Simulation summary

Crystal; Symmetry; Case; Method; Result
monoclinic Mo2S4Ta; C2/m; at the lattice parameters of VMo2S4; SCAN; electronic density of states near the Fermi level (within about 0.2 eV) 0.458 states/eV per atom
orthorhombic HLa2LiO3; Immm; -; WC; calculated E_gap 1.79 eV